Simulation summary

Calculations on the protonolysis reaction SiH2Cl2(g) + HCOOH(g) → SiHCl2OCHO(g) + H2(g) with ωB97X-D3(BJ) yield a ΔS of reaction at 1 bar and 298 K of -38.4 J/(mol K) and a change in zero-point energy on reaction of -19.2 kJ mol⁻¹.